Task: estimate the r2SCAN-D4//ωB97X-D3(BJ) result for ion-pair production in the gas phase (e + RuClBr → RuBr⁺ + Cl⁻ + e) (remark: not checked against measurements).
Answer: 0 K thermochemical threshold energy 8.52 eV

Q: What does PBE0-D3(BJ)//ωB97X-D3(BJ) give for dissociative electron ionisation of an isolated SCl2 molecule giving neutral SCl, Cl⁺ and 2 outgoing electrons (remark: not checked against measurements)?
A: The 0 K thermochemical threshold energy is 15.58 eV.